First-principles data

Formula; Space group; Case; Method; Remark; Result
Y₅Si₃; P6₃/mcm, hexagonal; Ca-on-Y substitution (15-fold site), 10% Ca; OFR2; -; D(E) averaged from about 0.4 eV below to about 0.4 eV above EF 0.597 states/eV per atom
Nb₂Co₇(001) slab; C2/m, monoclinic; 5.8 Å film; HSE06 hybrid DFT; -; net spin moment 1.5 μB/atom
SrIrCoB₂; I-4m2, tetragonal; -; r2SCAN+rVV10; -; atomic volume 15 Å³ per atom
Sb₂SeTe₂; -; neutral Sb vacancy (next to 2 Se and 4 Te) in a sheet, 20-atom cell; r2SCAN meta-GGA; doubtful; WF 5.1 eV
Cd₇S₆Se; P1, triclinic; In-on-Cd substitution (site 4 of 7), 1 in 14; HSE06 hybrid DFT; doubtful: it includes the strain energy of another functional's geometry; energy of substitution 1.1 eV
Y₅In₃; C2/c, monoclinic; Hf-on-Y substitution (6-fold site), 1 in 20; DFT (PBEsol); doubtful: the average over energy may be far from the value at the Fermi level itself, and can even change the other way; D(E) averaged from about 0.4 eV below to about 0.4 eV above EF 0.983 states/eV per atom
MgWRh₆; P4/mmm, tetragonal; Al-on-Mg substitution, 1 in 4; vdW-DF2; doubtful: it includes the strain energy of another functional's geometry; energy of substitution -0.6 eV
CdSn2Te3; I4/mmm; (100) surface, 4.4 Å film; WC; -; ionization potential 4.9 eV
Ag₂SO₃(001) slab; P2₁/c, monoclinic; 4.7 Å film; r2SCAN+D4; -; ionization potential 6.1 eV
Zr₃Ge₂; P4/mbm, tetragonal; Nb-on-Zr substitution (4-fold site), 1 in 18; r2SCAN meta-GGA; -; "cell length a 7.175 Å; c lattice constant 3.755 Å; average distance from the dopant site to its 4 nearest neighbors 2.803 Å; volumetric strain based on volume per atom -0.855 %"
Zn₃GaAlN₄; Cc, monoclinic; -; HSE06 hybrid DFT; -; E_f -0.3 eV/atom
Ti₂Cr₂GaS₈; Imm2, orthorhombic; neutral Ti vacancy, 26-atom cell, from the pure elements; HSE06 hybrid DFT; doubtful: it includes the strain energy of another functional's geometry; defect formation enthalpy ΔHf 6.7 eV
Ti3Fe2Ga; P4/mmm; -; rMS-RPBEl; -; D(E) averaged from about 0.2 eV below to about 0.2 eV above EF 0.501 states/eV per atom
Ti2Co2Al; P4/mbm; (100) surface, 6.8 Å film; DFT (PBEsol); -; D(E) averaged from about 0.2 eV below to about 0.2 eV above EF 1.052 states/eV per atom
ScCu5Sn2; P4/mmm; Nb substituting for Sc, 1 in 4; DFT (PBEsol); -; D(E) averaged from about 0.4 eV below to about 0.4 eV above EF 0.308 states/eV per atom
HgGeS(11-20) slab; P3m1, trigonal; 8.9 Å film; r2SCAN meta-GGA; -; ionization potential 5.2 eV
TeSe(010) slab; P2₁2₁2₁, orthorhombic; 16.4 Å film; MVS; doubtful; D(E) averaged from about 0.2 eV below to about 0.2 eV above EF 0.232 states/eV per atom
YPt₂Pd₃(0001) slab; R-3m, rhombohedral; 14.0 Å film; HSE06 hybrid DFT; -; D(E) averaged from about 0.2 eV below to about 0.2 eV above EF 0.398 states/eV per atom
In₇GaSb₈; Pmm2, orthorhombic; neutral interstitial H atom, 32-atom cell, from the pure elements; WC; doubtful: it includes the strain energy of another functional's geometry; defect formation enthalpy ΔHf 0.9 eV
Pb₂ZrNbO₆; R3m, rhombohedral; -; optB88-vdW; -; D(E) averaged from about 0.4 eV below to about 0.4 eV above EF 0.365 states/eV per atom
MgTi₂C(11-20) slab; R-3m, rhombohedral; 4.6 Å film; DFT (PBEsol); -; calculated band gap Eg 0.0 eV
TiZr₂TaSe₈; C2/m, monoclinic; neutral Se vacancy (site 3 of 4), 24-atom cell; r2SCAN+D3(BJ); -; D(E) averaged from about 0.4 eV below to about 0.4 eV above EF 0.309 states/eV per atom
Sc₂InSe(11-20) slab; P6₃/mmc, hexagonal; 7.3 Å film; BEEF-vdW; -; D(E) averaged from about 0.2 eV below to about 0.2 eV above EF 0.863 states/eV per atom
Mg2C; Fm-3m; (111) surface, 9.4 Å film; WC; -; ionization potential 3.0 eV
CdZn₂S₃; Cm, monoclinic; In-on-Cd substitution (site 2 of 2), 1 in 6; HSE06 hybrid DFT; doubtful: it includes the strain energy of another functional's geometry; energy of substitution 1.5 eV
Ni8Sb; I4/mmm; -; r2SCAN meta-GGA; -; net spin moment 0.4 μB/atom
chalcopyrite CuGaTe₂; -; Sn-on-Ga substitution, under +2% of biaxial strain in the (001) plane, 25% Sn; DFT (PBEsol); -; "cell length a 6.104 Å; c lattice constant 12.05 Å; average distance from the dopant site to its 4 nearest neighbors 2.901 Å; volumetric strain based on volume per atom 3.116 %"
SrLaPt₂P₂; P-3m1, trigonal; neutral La vacancy, 24-atom cell; MS1; -; D(E) averaged from about 0.4 eV below to about 0.4 eV above EF 0.575 states/eV per atom
W₃Se₄STe; P1, triclinic; -; HSE06+D3; -; "density 9.130 g/cm³; ⟨dNN⟩ 2.481 Å; cell length a 5.683 Å; lattice parameter b 5.684 Å; c lattice constant 6.947 Å; average distance from S to its 3 nearest neighbors 2.392 Å"
Fe₄Co₃Pd; I4/mmm, tetragonal; Rh-on-Co substitution (next to 4 Co and 8 Fe), 1 in 12; HSE06 hybrid DFT; -; "D(E) averaged from about 0.4 eV below to about 0.4 eV above EF 0.267 states/eV per atom; spin polarization near EF -18.37 %; total spin magnetic moment of the cell 73.95 μ_B; maximum local spin moment 3.400 μ_B"
LiC₂HO₂(010) slab; P-1, triclinic; 9.4 Å film; r2SCAN meta-GGA; -; γ_surf 0.3 J m-2
Hf₂FeSi₂; C2/m, monoclinic; -; r2SCAN meta-GGA; -; D(E) averaged from about 0.4 eV below to about 0.4 eV above EF 0.497 states/eV per atom